Computed values

La2ZnSnO6 [R-3] | r²SCAN, averaged at 300 K | average effective mass of holes 1.31 mₑ
KBa2Se2Cl [P3m1] | vdW-DF-cx | crystal density 4.01 g/cm^3 | decomposition energy (negative if stable) 88 meV atom⁻¹
CsSbI4 [Cmcm] | r2SCAN meta-GGA | electron DOS mass 0.907 mₑ | effective electron mass mn* in the direction of lowest mass 0.048 mₑ | largest principal value of the conduction-band effective mass tensor 29.096 mₑ | splitting between the lowest and next conduction bands at the conduction band minimum 0.31 eV | valence-band DOS effective mass 1.546 mₑ | hole effective mass in the lightest direction 0.11 mₑ
OsO2Cl [Cmcm] | r²SCAN, from the optical spectrum | free-carrier plasma energy 4.52 eV